DFT results

r²SCAN+SOC run on SrPd3Au2 in P6/mmm, neutral Au vacancy, 36-atom cell finished: density of states within about 0.4 eV of the Fermi level = 0.560 states/eV per atom
PBEsol run on Sc3Sb2Te in No. 194, neutral v(Te) center, 48-atom supercell finished: density of states within about 0.4 eV of the Fermi level = 0.433 states/eV per atom